According to HSE06, a (100) thin film of Sr2NiO3Cl (thickness ≈ 8 Å, Co substituted for the outermost Ni) has a net moment of 0.36 μB/atom.

According to BLYP, a (100) thin film of Fe7Ni3 (t_film ≈ 13 Å, surface ∥ parent {110}_cubic, outermost Fe → Mn) has a net moment of 2.05 μB/atom.

At the HISS level, MgSc2Co (P4/mmm) shows a net moment of 0.27 μB/atom.

At the r2SCAN level, the (010) surface of Cr3Pd7 (C2/m) (7.7 Å film) (remark: not the ground state) shows a net moment of 1.14 μB/atom.

At the LDA level, the (100) surface of Li2TlMnBr6 (P-1) (10.4 Å film) shows a net moment of 0.40 μB/atom.

According to vdW-DF2, a (001) film of MoCo2 (about 8 Å thick ({0001} on the underlying hexagonal axes), with Ni for the outermost Co) has a net moment of 0.04 μB/atom.

At the r2SCAN level, a NaRuBi2O6(001) slab (P2_1/c) (16.0 Å thick film) (remark: not the ground state; doubtful: two programs disagree under PBEsol) shows a net moment of 0.30 μB/atom.

At the LDA level, Mn3FeBC3 (Pm) shows a net moment of 0.78 μB/atom.

At the SCAN level, CuCrS2 (R3m) shows a net moment of 0.75 μB/atom.

According to HSE06, the (001) surface of Mn5Ga6 (Immm) (17.7 Å film) has a net moment of 1.71 μB/atom.

At the r2SCAN+D3(BJ) level, Li3OsO4 (C2/m) (remark: not the ground state) shows a net moment of 0.29 μB/atom.

At the r2SCAN+SOC level, GdNbO4 (I4_1/a) shows a net moment of 1.16 μB/atom.

According to r2SCAN, a Sr2MgRhO6(100) slab (I4/m) (11.0 Å thick film) (remark: not the ground state) has a net moment of 0.20 μB/atom.

At the MVS level, a Co(111) slab (Fm-3m) (10.0 Å thick film) shows a net moment of 1.83 μB/atom.

At the r2SCAN level, the (110) surface of Fe2CoGe (F-43m) (6.0 Å film) shows a net moment of 1.73 μB/atom.

At the mTASK level, a PaCl4(110) slab (I4_1/amd) (8.8 Å thick film) shows a net moment of 0.20 μB/atom.

According to AM05, FePdNi (P-6m2) has a net moment of 1.28 μB/atom.

At the r2SCAN level, a (001) film of NiCu3 (about 13 Å thick ({10-10} on the underlying hexagonal axes), with Fe for the outermost Cu) shows a net moment of 0.60 μB/atom.

At the PBEsol level, a MgMnAu2(110) slab (Fm-3m) (9.0 Å thick film) shows a net moment of 1.03 μB/atom.

At the PBEsol+D3(BJ) level, a CeAgGe(11-20) slab (P6_3mc) (9.0 Å thick film) (remark: doubtful) shows a net moment of 0.33 μB/atom.

According to LDA (VWN), a MnAu3(0001) slab (P6_3/mmc) (11.7 Å thick film) (remark: not the ground state) has a net moment of 1.12 μB/atom.

According to HSE06, a Mn2Ag2AlS6(010) slab (C2/m) (15.2 Å thick film) has a net moment of 0.64 μB/atom.

According to PBEsol+U, HoTlS2 (R-3m) (remark: not the ground state) has a net moment of 0.96 μB/atom.

According to r2SCAN+D3(BJ), a sheet of VSnPtS6 (Cm) (2 layers) has a net moment of 0.11 μB/atom.

According to r2SCAN+rVV10, a sheet of Mg2MnI6 (P-31m) (2 layers) has a net moment of 0.56 μB/atom.

According to PBEsol, VGaF6 (P-1) has a net moment of 0.25 μB/atom.

According to r2SCAN+rVV10, Ti2ZrMoSe3S5 (Cm) has a net moment of 0.17 μB/atom.

According to GAM, Ti2Ta3NbMn6 (I4mm) (remark: doubtful) has a net moment of 0.13 μB/atom.

According to PBEsol, Fe5CoNi4 (P4/mmm) has a net moment of 1.65 μB/atom.

At the HSE06 level, EuPtGe (P2_13) shows a net moment of 2.33 μB/atom.

According to AM05, a ZnVO3(001) slab (Pnma) (10.1 Å thick film) has a net moment of 0.20 μB/atom.

At the optPBE-vdW level, double perovskite La2NiTiO6 shows a net moment of 0.20 μB/atom.